ωB97M-V without VV10//ωB97X-D3(BJ) gives gaseous SnF4(PMe3) (name: tetrafluoro(trimethylphosphine)tin) a dipole moment of 9.20 D.
ωB97M-V without VV10//ωB97X-D3(BJ) predicts that gaseous Co(C2H4)2 (name: bis(ethylene)cobalt) (remark: spin-contaminated) has a dipole moment of 0.00 D.
PBE0-D3(BJ) gives gaseous SiCl3(Me-amd) (Me-amd: N,N'-dimethylacetamidinato) a dipole moment of 7.37 D, a HOMO energy of -7.14 eV, a calculated HOMO-LUMO gap of 6.40 eV, a zero-point energy of 363.5 kJ/mol, a standard entropy at 298 K of 482 J/(mol K) and a harmonic wavenumber of the strongest infrared band of 1544 cm-1.
scalar-relativistic r²SCAN gives an isolated neutral K–Hf atom pair (positive sign corresponds to δ+ on Hf, lowest electronic state obtained) a dipole moment (0.3 Å apart) of -1.44 D, a dipole moment (0.35 Å apart) of -2.75 D, a dipole moment (0.4 Å apart) of -1.15 D, a dipole moment (0.45 Å apart) of -2.30 D, a dipole moment (0.5 Å apart) of -2.44 D and a dipole moment (0.6 Å apart) of -1.10 D.